Simulation summary

We ran r2SCAN on Ac2CdZrO6 (P21/c, no. 14) and found that its mean Bader basin volume (Cd) is 13.9 Å³, its mean Bader basin volume (Ac) is 21.4 Å³, its mean Bader basin volume (Zr) is 9.9 Å³ and its mean Bader basin volume (O) is 14.1 Å³. When Sr7Ca5 (Cmmm) is calculated with r2SCAN, the elastic constant (C11) is 19.6 GPa, the elastic constant (C12) is 14.4 GPa, the elastic constant (C13) is 11.8 GPa, the elastic constant (C22) is 15.1 GPa, the elastic constant (C23) is 11.2 GPa and the elastic constant (C33) is 20.8 GPa. We ran r2SCAN on Ca4CuAuN2 (Amm2, no. 38) and found that its elastic constant (C11) is 135 GPa, its elastic constant (C12) is 30.5 GPa, its elastic constant (C13) is 40.4 GPa, its elastic constant (C22) is 114 GPa, its elastic constant (C23) is 31.5 GPa and its elastic constant (C33) is 92.5 GPa. We ran r2SCAN on CaLaRh4Sn2 (P-6m2) and found that its states at Fermi level with spin-orbit coupling is 0.58 per eV per atom.